{"formula": "wurtzite aluminium nitride", "sg": "#186", "case": "sulfur incorporated on the nitrogen sublattice neighboring the aluminum vacancy, charge state 0, S = 1, approximately Cs symmetry", "xc": "PBEsol on HSE06 geometries", "net spin on all the Al atoms [electrons]": 0.07, "net spin on all the N atoms [electrons]": 1.83, "net spin on all the S atoms [electrons]": 0.10}